Simulation summary

Within RPBE//rev-vdW-DF2, Ir(CH$_{2}$CHCH$_{2}$)(CO)$_{3}$* → Ir(CO)$_{3}$* + CH$_{2}$CHCH$_{2}$* on Ir(211) precovered with 5.5 H atoms/nm² (lateral cell area: 1.82 nm²) (remark: an adsorbed state may be short-lived; it may split as it lands; the barrier may be far too high, as the path may not begin at the reactant's lowest pose) is found to have an activation barrier from the adsorbed reactant of 0.86 eV.
Within optB88-vdW//rev-vdW-DF2, cleavage of SiH$_{4}$* into SiH$_{3}$* + H* on a δ-Ni$_{2}$Si(100) slab (cell axes b < a < c) terminated by Ni and pre-covered by 5.7 Cl per nm² (lateral cell area: 1.05 nm²) (remark: the same calculation in rev-vdW-DF2 missed its lab check on clean surfaces' barriers) is found to have an activation barrier from the adsorbed reactant of 0.43 eV, a reverse activation barrier from the separately adsorbed products of 0.55 eV, an energy of the transition state relative to the gas-phase reactant of -0.89 eV and an energy of the transition state less that on the clean surface, both relative to the gas of 0.57 eV.
Within optB88-vdW//rev-vdW-DF2, the reaction N2H4* → 2 NH2* on Mo(321) precovered with 1.2 PhEt per nm² (1.67 nm² cell, PhEt: ethylbenzene) (remark: the same calculation in rev-vdW-DF2 missed its lab check on clean surfaces' barriers) is found to have an activation barrier from the adsorbed reactant of 0.11 eV and a reverse activation barrier from the separately adsorbed products of 3.68 eV.
the reaction Ni(dmap)2* → Ni(CH3N(CH3)CH2C(CH3)O)(dmap)* + H* on Al/Ni-terminated NiAl(110) precovered with 4.9 C2H5 per nm² (1.64 nm² cell, dmap: 1-dimethylamino-2-propoxide) was studied in r2SCAN+rVV10//rev-vdW-DF2 (remark: the same calculation in rev-vdW-DF2 missed its lab check on clean surfaces' barriers; the barrier may be too high, as the path starts above the reactants' lowest state), where its activation barrier from the adsorbed reactant equals 1.15 eV and its energy of the transition state relative to the gas-phase reactant equals 0.33 eV.